Calculated properties

| Compound | Symmetry | Case | Functional | Remark | Result |
|---|---|---|---|---|---|
| monoclinic HfO2 | - | magnesium substitutional on hafnium, total spin moment of 1 μB in the -1 charge state and 0 μB in the -2 charge state | r2SCAN | one charge is never the lowest (negative U); the host also self-traps holes; from an extrapolated curve; such barriers missed their lab check, and real ones can be far lower | classical capture barrier from the configuration-coordinate curves (hole capture at charge -2) 0.01 eV; Marcus capture barrier (hole capture at charge -2) 0.05 eV |
| zinc indium gallium oxide (ZnInGaO4) | R3m | lithium in an interstitial position, atoms exchanged with reservoirs of the pure elements | HSE06 | a lower state may be missing; not checked against measurements | formation energy with Fermi level in mid gap -2.04 eV; most stable charge with Fermi level in mid gap 1 e; formation energy with Fermi level at valence band top (charge +1) -3.57 eV |
| the Σ9 (114)[1-10] symmetric tilt grain boundary in bcc Mo | - | pulled along its normal at 0 K with the lateral lattice held, 36-site bicrystal 4.5 Å across at its narrowest with boundaries 14 Å apart, 450 eV cutoff, strain counted from the clean bicrystal's length | r2SCAN | not fully relaxed | radius of the largest void, to the nearest nucleus (at 15% strain) 2.8 Å; largest lateral slip between neighbouring atoms (at 15% strain) 0.6 Å |
| OH-terminated a-SiO2, 4.1 OH/nm² | - | etch step (*O)3SiF + HF(g) → (*O)2SiF2 + *OH (HF breaking the Si-O back bond, with a neighbouring group of the surface as the proton's relay), one Si at the site coordinated before the step to F at 1.59 Å and O at 1.60, 1.63 and 1.63 Å, 1.45 nm² simulation cell | transition-state theory on r2SCAN+rVV10 | this method missed its lab check on barriers; one patch of a glass that a learned potential made; one site of one small amorphous model; the reference surface relaxed to a lower form; the surface is metastable, as it has a lower form | log10 of the rate of crossing the barrier in s⁻¹ (from the gas at 1 Torr, per free site, 250 °C) -8.2; log10 of the rate of crossing the barrier in s⁻¹ (from the gas at 1 Torr, per free site, 600 °C) -4.2; log10 of the rate constant of crossing the barrier in s⁻¹ (from the adsorbed state, 25 °C) -16.0; log10 of the rate constant of crossing the barrier in s⁻¹ (from the adsorbed state, 250 °C) -3.9; log10 of the rate constant of crossing the barrier in s⁻¹ (from the adsorbed state, 600 °C) 2.5 |
| the gas-phase dissociative electron attachment e⁻ + PtI4 → PtI3⁻ + I | - | - | CCSD(T)//ωB97X-D3(BJ) | not checked against measurements | thermochemical threshold energy at 0 K -2.98 eV |
| Al2SiO5 glass | - | reaction Si-O + H2O → Si-OH + H-O of one molecule with one Si-O bond, at one 1.66 Å bond picked as typical, with the attacked Si bonded to 4 O, and the leaving O to 1 Si and 2 Al at angles of 106° and 116° to the bond, with the molecule beside it, before it reacts | r2SCAN+rVV10 | a learned potential made the glass; other bonds change too | distance from the attacked Si to the leaving O 1.68 Å; distance from the attacked Si to the molecule's O 3.54 Å; distance from the molecule's O to the transferred H 0.99 Å; distance from the leaving O to the transferred H 2.94 Å |
| B2 ScAu | - | r2SCAN lattice parameters and atomic positions | r2SCAN | the lattice has imaginary phonons at 295 K in one or more functionals | ballistic conductance per area (across the (001) plane) 0.678 ×10¹⁵ S/m²; ballistic conductance per area (across the (110) plane) 0.783 ×10¹⁵ S/m²; ballistic conductance per area (across the (111) plane) 0.845 ×10¹⁵ S/m² |
| Cl⁻ formation from gaseous MoCl5(NH2) by electron-induced ion-pair dissociation, leaving MoCl4(NH2)⁺ | - | - | PBE0-D3(BJ)//ωB97X-D3(BJ) | not checked against measurements | thermochemical threshold energy at 0 K 6.54 eV |